Calculations on an O atom (of a hydroxyl; neighbours Zn at 2.11 Å (which has 4 O), In at 2.35 Å (6 O), In at 2.44 Å (6 O); H at 0.972 Å; 0.97 Å from the defect) at interstitial H (charge +1; as a hydroxyl; nearest metals Zn at 2.4 Å, In at 2.8 Å, In at 2.8 Å, In at 2.9 Å and In at 3.2 Å) in amorphous InZnO_x (In/Zn = 2/1) (broadened by 1 eV, energy scale aligned to the experimental peak of ZnO) with LAK with a full core hole on r²SCAN geometries (remark: not checked against measurements; a learned potential made the glass) yield a X-ray absorption cross-section σ at O K-edge peak 1 of 3 of 1.55 Mb, an O K-edge absorption cross section at the 2nd of 3 peaks of 0.70 Mb and a photoabsorption cross-section σ at the 3rd of 3 O K-edge peaks of 0.65 Mb.
With rev-vdW-DF2, we obtain for a monolayer of CdCl₂ sliding over an identically oriented SnSe₂ monolayer from the AbC AbC to the AbC BcA arrangement (site order bottom to top, uppercase = anion, coherently strained layers) (remark: not checked against measurements) a lattice constant a of 3.836 Å, a change in the potential step ΔV = V(vacuum above) − V(vacuum below) of -19.4 mV and a switchable vertical polarization in 2D (half the absolute difference in areal dipole density between the two states) of 0.086 pC/m.
With r²SCAN+rVV10, we obtain for an O atom (in O2; bonded to O, and to Si of the surface) of reacted O3 (split into O (on N) and O2 (on Si)) on amorphous Si₃N₄ (F: 4.3 nm⁻², NH: 4.3 nm⁻²) (0.86 nm⁻² coverage) (remark: one small patch, and a learned potential made the glass; the surface is metastable, as it has a lower form; other products may be lower) an interatomic distance between bonded O atoms of 1.38 Å, an O–Si bond length to the surface of 1.67 Å and a perpendicular height above the outermost heavy atom of the adsorbate-free substrate of -0.1 Å.
Calculations on a Si-on-Ti substitution in TiRu (Pm3̄m) (chemical potentials bounded by the elemental phases or spontaneous vacancy formation, competing compounds not considered) with optB86b-vdW on r²SCAN geometries (remark: not checked against measurements) yield a Si impurity formation energy in the Ru-rich limit, referenced to bulk Si of -1.69 eV and a Si impurity formation energy in the Ti-rich limit, referenced to bulk Si of -0.17 eV.